Crystal; Space group; Functional; Remark; Result; lab value
vertical W0.25Mo0.75Se2/WS2 heterostructure of monolayers; -; r2SCAN+rVV10; -; "interface binding energy 17.6 meV Å⁻²; interfacial distance 3.51 Å; interface dipole barrier -0.0132 eV"; -
PtRhCoFe6Mn; P4mm; DFT-r2SCAN; -; heat of formation -0.22 eV per atom; -
MgO (100) (Fm-3m) on ZnRh2O4 (100) (Fd-3m); -; r2SCAN+rVV10; -; "interfacial work of separation 1.49 J/m²; minimum interfacial distance 2.00 Å; potential step due to the interface dipole -0.606 eV"; -
BiTeI on MoSi2N4; -; HSE06 with r2SCAN's spin-orbit shift; -; "calculated band gap of the bottom layer 2.40 eV; calculated band gap of the top layer 1.17 eV"; -
TiSe2 (0001) (P-3m1) on BeTe (100) (F-43m); -; r2SCAN+rVV10; this method failed a lab check: work of separation; interfacial work of separation 0.411 J/m²; -
Ag (111) (Fm-3m) on GaP (111)B (F-43m); -; r2SCAN+rVV10; this method failed a lab check: work of separation; interfacial work of separation 1.45 J/m²; -
Fm-3m Ir(111) on Fd-3m ZnAl2S4(110); -; r2SCAN+rVV10; -; "minimum interfacial distance 2.27 Å; potential step due to the interface dipole 0.400 eV"; -
ZnSe (110) (F-43m) on BaMg2Sb2 (0001) (P-3m1), lattice match 2; -; r2SCAN+rVV10; -; "interfacial work of separation 0.639 J/m²; minimum interfacial distance 2.54 Å; potential step due to the interface dipole 0.918 eV"; -
ZrSi2 on Si(001); -; r2SCAN with HSE06 band edges; -; "n-type barrier height 0.330 eV; p-type barrier height 0.789 eV"; ZrSi2 on Si: Schottky barrier for electrons 0.55 eV (n-type, highest reported value), Schottky barrier for holes 0.55 eV (p-type Si)
Lu6CuSn2; P-62m; r2SCAN+rVV10; -; heat of formation -0.48 eV per atom; -
film of La2O3 (0001) (P-3m1) on La2O2Se (0001) (P-3m1); -; r2SCAN+rVV10 with HSE06 band edges; -; "valence band offset ΔEv (positive if lower in the substrate) -1.49 eV; conduction band offset ΔEc (positive if lower in the substrate) 0.522 eV"; -
TiN/In2AsP (001) interface; -; DFT-r2SCAN; -; interfacial energy 1.51 J/m²; -